Computed values

CdZn3S4 [P3m1, No. 156], neutral vacancy on the zinc sublattice (V_Zn) (site 1 of 3), periodic cell with 32 atoms
functional: LDA
remark: doubtful: the moment doesn't fit the electron count, so bands are partly filled on this k-mesh
total spin magnetic moment of the cell: 1.596 Bohr magnetons
maximum atom-resolved spin moment: 0.288 Bohr magnetons

Sn3GeO8 [P2/m, No. 10], bismuth-on-tin substitution (Bi_Sn) (site 2 of 2), 1 out of 6
functional: WC
remark: doubtful
total spin magnetic moment of the cell: 0.120 Bohr magnetons
maximum atom-resolved spin moment: 0.025 Bohr magnetons

GaAlAs2 [P3m1, No. 156], neutral vacancy on the arsenic sublattice (V_As) (site 2 of 6), periodic cell with 48 atoms
functional: AM05
remark: doubtful: the moment doesn't fit the electron count, so bands are partly filled on this k-mesh
total spin magnetic moment of the cell: 0.778 Bohr magnetons
maximum atom-resolved spin moment: 0.042 Bohr magnetons

GeSn5N8 [F-43m, No. 216], antimony-on-tin substitution (Sb_Sn) (4-fold site), doped with 20% antimony
functional: r²SCAN
remark: doubtful
total spin magnetic moment of the cell: 0.199 Bohr magnetons
maximum atom-resolved spin moment: 0.038 Bohr magnetons

GaAlN2 [R3m, No. 160], carbon-on-nitrogen substitution (C_N) (next to 1 Al and 3 Ga), 1 out of 14
functional: GGA-PBEsol
remark: doubtful: the moment doesn't fit the electron count, so bands are partly filled on this k-mesh
total spin magnetic moment of the cell: 0.812 Bohr magnetons
maximum atom-resolved spin moment: 0.109 Bohr magnetons

rutile SnO2 [P42/mnm, No. 136], neutral vacancy on the tin sublattice (V_Sn), periodic cell with 24 atoms
functional: PBE+D3(BJ)
total spin magnetic moment of the cell: 3.997 Bohr magnetons
maximum atom-resolved spin moment: 0.406 Bohr magnetons

Mg2ZnO3 [P-3m1, No. 164], copper-on-zinc substitution (Cu_Zn), 1 out of 4
functional: GGA-PBEsol
total spin magnetic moment of the cell: 0.999 Bohr magnetons
maximum atom-resolved spin moment: 0.604 Bohr magnetons

HfSnMoS6, Sb substituting for Sn in a sheet, 1 in 4
functional: GGA-PBEsol
total spin magnetic moment of the cell: 1 Bohr magnetons

GeBiSbSe4 [R3m, No. 160], titanium-on-bismuth substitution (Ti_Bi), 1 out of 4
functional: rev-vdW-DF2
total spin magnetic moment of the cell: 0.979 Bohr magnetons
maximum atom-resolved spin moment: 0.679 Bohr magnetons

epsilon-GaSe, neutral gallium-on-selenium antisite defect (Ga_Se) (site 1 of 2), periodic cell with 32 atoms
functional: optB86b-vdW
remark: doubtful: the moment doesn't fit the electron count, so bands are partly filled on this k-mesh
total spin magnetic moment of the cell: 0.556 Bohr magnetons
maximum atom-resolved spin moment: 0.110 Bohr magnetons

Pb2ZrTiO6 [I4mm], N substituting for O (next to 1 Zr), 1 in 18
functional: PW91+U
remark: doubtful: the moment doesn't fit the electron count, so bands are partly filled on this k-mesh
total spin magnetic moment of the cell: 0.751 Bohr magnetons
maximum atom-resolved spin moment: 0.383 Bohr magnetons

thortveitite-type In2Si2O7, neutral copper interstitial (Cu_i), periodic cell with 33 atoms
functional: PBE+D3
remark: doubtful
total spin magnetic moment of the cell: 0.330 Bohr magnetons
maximum atom-resolved spin moment: 0.157 Bohr magnetons

CaMgCl4 [C2/m, No. 12], selenium-on-chlorine substitution (Se_Cl) (next to 1 Ca and 2 Mg), 1 out of 24
functional: LDA
total spin magnetic moment of the cell: 1 Bohr magnetons
maximum atom-resolved spin moment: 0.702 Bohr magnetons

CdHgS2 [Cm, No. 8], manganese-on-cadmium substitution (Mn_Cd), biaxial ε∥ = +0.8% on (10-10), 25% Mn
functional: revTPSS
total spin magnetic moment of the cell: 5 Bohr magnetons
maximum atom-resolved spin moment: 4.215 Bohr magnetons

LiCr3O8 [Pnnm, No. 58], neutral vacancy on the chromium sublattice (V_Cr) (4-fold site), periodic cell with 48 atoms
functional: r²SCAN+rVV10
remark: not the ground state
total spin magnetic moment of the cell: 10 Bohr magnetons
maximum atom-resolved spin moment: 2.283 Bohr magnetons

SnGeSiN4 [Imma, No. 74], aluminum-on-germanium substitution (Al_Ge), 1 out of 4
functional: LDA
remark: doubtful: the moment doesn't fit the electron count, so bands are partly filled on this k-mesh
total spin magnetic moment of the cell: 0.686 Bohr magnetons
maximum atom-resolved spin moment: 0.093 Bohr magnetons

delafossite LaCuO2 [R-3m], Zn substituting for Cu, 25% Zn
functional: r²SCAN
total spin magnetic moment of the cell: 1 Bohr magnetons
maximum atom-resolved spin moment: 0.132 Bohr magnetons

KCd4P3 [R-3m, No. 166], neutral phosphorus-on-cadmium antisite defect (P_Cd) (3-fold site), (0001)-oriented, in-plane biaxial strain of -3%, supercell size 32 atoms
functional: HSE
remark: doubtful
total spin magnetic moment of the cell: 0.250 Bohr magnetons
maximum atom-resolved spin moment: 0.043 Bohr magnetons

In3GaAl2Sb6 [P3m1], neutral In vacancy (site 1 of 3), 36-atom cell
functional: GGA-PBEsol
remark: doubtful: the moment doesn't fit the electron count, so bands are partly filled on this k-mesh
total spin magnetic moment of the cell: 0.535 Bohr magnetons
maximum atom-resolved spin moment: 0.032 Bohr magnetons

KSrVO4 [Pnma, No. 62], yttrium-on-strontium substitution (Y_Sr), 1 out of 4
functional: AM05
total spin magnetic moment of the cell: 1 Bohr magnetons
maximum atom-resolved spin moment: 0.462 Bohr magnetons

K2PdCl4 [P4/mmm, No. 123], neutral vacancy on the potassium sublattice (V_K), periodic cell with 28 atoms
functional: GGA-PBEsol
total spin magnetic moment of the cell: 0.999 Bohr magnetons
maximum atom-resolved spin moment: 0.134 Bohr magnetons

MgScGaSnN4 [Pm], Si substituting for N (next to 1 Ga, 2 Mg and 1 Sn), under +3.6% of biaxial strain in the (100) plane (on the ordered crystal's own axes), 1 in 16
functional: GGA-PBEsol
total spin magnetic moment of the cell: 1 Bohr magnetons
maximum atom-resolved spin moment: 0.214 Bohr magnetons

tetragonal BiOBr, neutral vacancy on the bismuth sublattice (V_Bi), periodic cell with 24 atoms
functional: rVV10
remark: doubtful
total spin magnetic moment of the cell: 0.255 Bohr magnetons
maximum atom-resolved spin moment: 0.025 Bohr magnetons

AgHF2 [R-3m, No. 166], sulfur-on-fluorine substitution (S_F), 1 out of 16
functional: r²SCAN
total spin magnetic moment of the cell: 1 Bohr magnetons
maximum atom-resolved spin moment: 0.147 Bohr magnetons

MgZnSe2 [P3m1, No. 156], neutral vacancy on the zinc sublattice (V_Zn) (site 1 of 3), periodic cell with 36 atoms
functional: WC
remark: doubtful: the moment doesn't fit the electron count, so bands are partly filled on this k-mesh
total spin magnetic moment of the cell: 0.586 Bohr magnetons
maximum atom-resolved spin moment: 0.052 Bohr magnetons

MnCl2 [Ccce, No. 68], indium-on-manganese substitution (In_Mn), 1 out of 8
functional: PW91
total spin magnetic moment of the cell: 4 Bohr magnetons
maximum atom-resolved spin moment: 4.404 Bohr magnetons

MnRh2O4 [I41/amd, No. 141], bismuth-on-manganese substitution (Bi_Mn), 1 out of 4
functional: r²SCAN
remark: doubtful: the moment doesn't fit the electron count, so bands are partly filled on this k-mesh
total spin magnetic moment of the cell: 5.043 Bohr magnetons
maximum atom-resolved spin moment: 4.401 Bohr magnetons

ScAgO2 [P63/mmc, No. 194], neutral vacancy on the scandium sublattice (V_Sc), periodic cell with 32 atoms
functional: r²SCAN
total spin magnetic moment of the cell: 3 Bohr magnetons
maximum atom-resolved spin moment: 0.358 Bohr magnetons

InGaZnO4 [R3m, No. 160], neutral vacancy on the gallium sublattice (V_Ga), periodic cell with 28 atoms
functional: GGA-PBEsol
total spin magnetic moment of the cell: 3 Bohr magnetons
maximum atom-resolved spin moment: 0.391 Bohr magnetons

Al2PAs [R3m], neutral P vacancy, 28-atom cell
functional: PBE+D3
total spin magnetic moment of the cell: 1 Bohr magnetons
maximum atom-resolved spin moment: 0.185 Bohr magnetons

Sc2TiSiO7 [Cm, No. 8], neutral copper interstitial (Cu_i), periodic cell with 33 atoms
functional: GGA-PBEsol
total spin magnetic moment of the cell: 1 Bohr magnetons
maximum atom-resolved spin moment: 0.278 Bohr magnetons

Zn2HgSeTe2 [P3m1], Mn substituting for Zn (next to 3 Se and 1 Te), 1 in 8
functional: GGA-PBE
remark: doubtful
total spin magnetic moment of the cell: 5.001 Bohr magnetons
maximum atom-resolved spin moment: 4.186 Bohr magnetons